Compound & Space group & Method & Result \\
\hline
AlBaRhZr & F-43m & PBEsol & minimum optical phonon frequency ω_min at the Γ point (imaginary modes negative) 106.7 cm^-1 \\
Al₄AsN₂P & P3m1 & HSE06 & theoretical E_gap 0.00 eV \\